First-principles data

- SiO2 (space group P6_222): r²SCAN energy relative to the Ama2 structure 1.87 meV/atom